Formula & Space group & Theory & Result \\
\hline
V4W3Cr2 & #12 & r2SCAN & chromium electric field gradient (Vzz) 0.67 ×10²¹ V/m²; Cr-site field-gradient asymmetry parameter 0.37; Cr quadrupolar coupling constant CQ (absolute value) 2.44 MHz; highest ν_NQR(Cr) 1.25 MHz \\
Ca3Al4Si2 & #189 & r2SCAN & calcium electric field gradient (Vzz) 1.60 ×10²¹ V/m²; Ca-site field-gradient asymmetry parameter 0.08; Ca quadrupolar coupling constant CQ (absolute value) 1.58 MHz; highest ν_NQR(Ca) 0.338 MHz; silicon electric field gradient (Vzz) -4.32 ×10²¹ V/m²; Si-site field-gradient asymmetry parameter 0.00 \\
Li2Ca2US6 & #12 & r2SCAN & lithium electric field gradient (Vzz) -0.097 ×10²¹ V/m²; Li-site field-gradient asymmetry parameter 0.44; Li quadrupolar coupling constant CQ (absolute value) 0.094 MHz; highest ν_NQR(Li) 0.049 MHz; calcium electric field gradient (Vzz) 1.02 ×10²¹ V/m²; Ca-site field-gradient asymmetry parameter 0.26 \\
C10H10Cl2N2S2Zn & #15 & r²SCAN+rVV10 & chlorine electric field gradient (Vzz) 10.2 ×10²¹ V/m²; Cl-site field-gradient asymmetry parameter 0.32; Cl quadrupolar coupling constant CQ (absolute value) 20.1 MHz; highest ν_NQR(Cl) 10.2 MHz \\
LaRh2IrGa4 & R-3m & r2SCAN & lanthanum electric field gradient (Vzz) 4.50 ×10²¹ V/m²; La-site field-gradient asymmetry parameter 0.00; La quadrupolar coupling constant CQ (absolute value) 22.4 MHz; highest ν_NQR(La) 4.80 MHz; rhodium electric field gradient (Vzz) -1.43 ×10²¹ V/m²; Rh-site field-gradient asymmetry parameter 0.00 \\
ZnScInO4 & #74 & r2SCAN & zinc electric field gradient (Vzz) 0.199 ×10²¹ V/m²; Zn-site field-gradient asymmetry parameter 0.38; Zn quadrupolar coupling constant CQ (absolute value) 0.587 MHz; highest ν_NQR(Zn) 0.171 MHz; scandium electric field gradient (Vzz) -0.72 ×10²¹ V/m²; Sc-site field-gradient asymmetry parameter 0.29 \\
Ba4AlBi8 & Pmm2 & r²SCAN+rVV10 & aluminum electric field gradient (Vzz) 0.77 ×10²¹ V/m²; Al-site field-gradient asymmetry parameter 0.74; Al quadrupolar coupling constant CQ (absolute value) 2.73 MHz; highest ν_NQR(Al) 0.754 MHz \\
Sr2Pd2In & #71 & r2SCAN & strontium electric field gradient (Vzz) -4.65 ×10²¹ V/m²; Sr-site field-gradient asymmetry parameter 0.72; Sr quadrupolar coupling constant CQ (absolute value) 34.3 MHz; highest ν_NQR(Sr) 5.47 MHz; palladium electric field gradient (Vzz) 8.64 ×10²¹ V/m²; Pd-site field-gradient asymmetry parameter 0.84 \\
Pt2CuZn8 & #71 & r2SCAN & copper electric field gradient (Vzz) 1.17 ×10²¹ V/m²; Cu-site field-gradient asymmetry parameter 0.39; Cu quadrupolar coupling constant CQ (absolute value) 6.24 MHz; highest ν_NQR(Cu) 3.20 MHz \\
Ba2Cu4GaGe3 & #115 & r2SCAN & barium electric field gradient (Vzz) 2.16 ×10²¹ V/m²; Ba-site field-gradient asymmetry parameter 0.62; Ba quadrupolar coupling constant CQ (absolute value) 12.3 MHz; highest ν_NQR(Ba) 6.53 MHz; gallium electric field gradient (Vzz) -5.89 ×10²¹ V/m²; Ga-site field-gradient asymmetry parameter 0.00 \\
ordered Ba3SI1.5Br0.5 & #12 & r²SCAN+rVV10 & sulfur electric field gradient (Vzz) 0.26 ×10²¹ V/m²; S-site field-gradient asymmetry parameter 0.26; S quadrupolar coupling constant CQ (absolute value) 0.437 MHz; highest ν_NQR(S) 0.221 MHz; bromine electric field gradient (Vzz) -0.46 ×10²¹ V/m²; Br-site field-gradient asymmetry parameter 0.61 \\
TiNbGaN & #187 & r2SCAN & titanium electric field gradient (Vzz) 1.05 ×10²¹ V/m²; Ti-site field-gradient asymmetry parameter 0.00; Ti quadrupolar coupling constant CQ (absolute value) 6.29 MHz; highest ν_NQR(Ti) 1.35 MHz; niobium electric field gradient (Vzz) 3.22 ×10²¹ V/m²; Nb-site field-gradient asymmetry parameter 0.00 \\